crystal, space group, case, method, remark, density of states within about 0.2 eV of the Fermi level [states/eV per atom]
Ag3Pd2Mg4, P-3m1, "(10-10) surface plane, t_film = 7.8 Å", HSE06, doubtful, 0.302
Cu5Ag4, P-1, "(001) surface plane, t_film = 11.6 Å", HSE06, -, 0.238
FeLiN, Pmn2_1, -, r²SCAN, -, 0.294
Ga2AuPt, -, "(110)-cut slab, ~9 Å thick, indexed on the ordered crystal's axes, outermost Ga replaced by Al", PBEsol, -, 0.322
AgAuSb, F-43m, "(110) surface plane, t_film = 9.1 Å", r²SCAN, doubtful, 0.373
Al3IrFe2, P4/mmm, "(110) surface plane, t_film = 4.1 Å", HSE06, doubtful, 0.245
SnCu5, Cmmm, -, HSE06, -, 0.230
Pt4Pd5Zn4, I4/m, "(110) surface, 13.7 Å film", HSE06, -, 0.372